First-principles data

HSE06 gives a •As≡Ga3 dangling bond with an added H, near the interface of HfO2 on GaAs(110) (1.1 Å into the GaAs from interface 2, the lower (110) face of GaAs against HfO2) (remark: one site in one model; shallow levels aren't counted; a lower structure may be missing) a stable charge across the gap of GaAs of 0.00 e.